{"compound": "O dangling bond (backed by one Si) with added H near the interface of amorphous SiO2 on monolayer MoS2", "system": "d_int = 1.1 Å (in a-SiO2, from interface #1)", "method": "HISS", "remark": "one site in one model; includes a wider rearrangement of the stack; the defect moves or rebonds away from this site; a lower structure may be missing; the same calculation in HSE06 missed its lab check", "binding energy (positive if bound) relative to a free H atom (Fermi level at the VBM of monolayer MoS2) [eV]": 5.27}
{"compound": "Si vacancy with added H near the interface of HfO2/SiO2 on Si0.75Ge0.25(001) strained to Si", "system": "Si0.75Ge0.25 side, 3.1 Å from interface 1, i.e. the upper (001) face of Si0.75Ge0.25 meeting SiO2", "method": "DFT-r2SCAN", "remark": "one site in one model; not checked against measurements", "binding energy (positive if bound) relative to a free H atom (charge +1 before and after) [eV]": 3.17, "binding energy (positive if bound) relative to a free H atom (charge 0 before and after) [eV]": 3.24, "binding energy (positive if bound) relative to a free H atom (Fermi level at the VBM of Si0.75Ge0.25) [eV]": 3.24}
{"compound": "P on Si's site with added H near the interface of pseudomorphic Si0.5Ge0.5 on Si(001)", "system": "3.4 Å into the Si from interface 1", "method": "DFT-r2SCAN", "remark": "one site in one model; not checked against measurements", "binding energy (positive if bound) relative to a free H atom (charge +1 before and after) [eV]": 0.78}
{"compound": "O on N's site with added H near the interface of Si3N4 on the polar faces of GaN", "system": "1.4 Å into the GaN from interface 1, the Ga face, (0001), of GaN against Si3N4", "method": "DFT-HSE06", "remark": "one site in one model; its depth differs with its charge; not checked against measurements", "binding energy (positive if bound) relative to a free H atom (Fermi level at the VBM of GaN) [eV]": 4.43, "binding energy (positive if bound) relative to a free H atom (Fermi level at mid-gap of GaN) [eV]": 2.83}
{"compound": "P on C's site with added H near the interface of SiO2 on the polar faces of 4H-SiC", "system": "3.8 Å into the 4H-SiC from interface 1, the Si face, (0001), of 4H-SiC against SiO2", "method": "DFT-r2SCAN", "remark": "one site in one model; the passivant doesn't stay bonded at the defect; not checked against measurements", "binding energy (positive if bound) relative to a free H atom (charge 0 before and after) [eV]": 1.82, "binding energy (positive if bound) relative to a free H atom (Fermi level at the VBM of 4H-SiC) [eV]": 1.11, "binding energy (positive if bound) relative to a free H atom (Fermi level at mid-gap of 4H-SiC) [eV]": 0.47, "binding energy (positive if bound) relative to a free H atom (Fermi level at the CBM of 4H-SiC) [eV]": 1.77}
{"compound": "(V_O + H) near the interface of monolayer WS2 with an overlying amorphous HfO2 film", "system": "d_int = 1.1 Å (in a-HfO2, from interface #1)", "method": "HSE06+D3(BJ)", "remark": "one site in one model; the defect moves or rebonds away from this site; a lower structure may be missing; the passivant doesn't stay bonded at the defect; includes a wider rearrangement of the stack; not checked against measurements", "binding energy (positive if bound) relative to a free H atom (Fermi level at the VBM of monolayer WS2) [eV]": 4.22, "binding energy (positive if bound) relative to a free H atom (Fermi level at mid-gap of monolayer WS2) [eV]": 3.18}
{"compound": "a Ga vacancy with added H near the interface of Al2O3 on As-terminated In0.5Ga0.5As(001)", "system": "5.4 Å into the In0.5Ga0.5As from interface 1, the upper As-terminated (001) face of In0.5Ga0.5As against Al2O3", "method": "DFT-r2SCAN", "remark": "one site in one model; the defect moves or rebonds away from this site; not checked against measurements", "binding energy (positive if bound) relative to a free H atom (Fermi level at the VBM of In0.5Ga0.5As) [eV]": 2.08, "binding energy (positive if bound) relative to a free H atom (Fermi level at mid-gap of In0.5Ga0.5As) [eV]": 2.29, "binding energy (positive if bound) relative to a free H atom (Fermi level at the CBM of In0.5Ga0.5As) [eV]": 2.57}
{"compound": "N_O + H near the interface of amorphous SiO2 on amorphous InGaZnO4", "system": "d_int = 1.3 Å (in a-InGaZnO4, from interface #1)", "method": "DFT-r2SCAN", "remark": "one site in one model; the passivant doesn't stay bonded at the defect; its depth differs with its charge; not checked against measurements", "binding energy (positive if bound) relative to a free H atom (charge +1 before and after) [eV]": 5.00}